Simulation summary

Within DD-PBE0 on HSE06 geometries, a substitutional C impurity at the O site in MgO (charge +3, spin 1/2, about Cs symmetry, nucleus: Mg with 6 O at 1.99 to 2.15 Å and 1 C at 2.40 Å, 2.4 Å from the atom with the most spin) (remark: this charge is never the stable one; the isotropic part lacks core polarization) is found to have a ²⁵Mg Fermi contact term a_iso of -0.93 MHz and a magnesium-25 anisotropic HFCC b defined by A∥ = a_iso + 2b of -0.24 MHz.